DFT results

Within transition-state theory on rev-vdW-DF2//r2SCAN+rVV10, bis(acetylacetonato)dicarbonylruthenium adsorbed on OH-terminated amorphous SiO2 (4.1 OH nm⁻²) (1.45 nm² cell, gas at 10 Pa) (remark: not checked against measurements; one patch of a glass that a learned potential made; the slab has a lower form) is found to have a log10 of the equilibrium fractional coverage by the intact molecule, ignoring reactions (250 °C) of -5.6.